{"formula": "Si: the Si(001) surface with 1 N and 3 H added, structure 36ee19", "xc": "DFT-r2SCAN", "energy change from the start [eV]": -2.71}